With HSE06 on r2SCAN geometries, we obtain for an In atom (bonded to 6 O; 3.84 Å from the defect) at an O vacancy with one H 2.7 Å away (charge -1; as H on metal; the missing O was bonded to 3 In; the metals nearest to the vacant site are Ga at 1.6 Å, In at 2.1 Å, In at 2.1 Å, In at 2.2 Å and In at 3.9 Å) in amorphous multicomponent oxide with In, Ga and Zn cations in a mole ratio of 10:1:1 (remark: such values missed their lab check, which had only other elements; a learned potential made the glass; it may ionize in a larger cell; metals trap two of the electrons, and in HSE06 such forms are almost never as stable as charge +1) a quadrupole coupling C_Q of ¹¹⁵In of 183 MHz.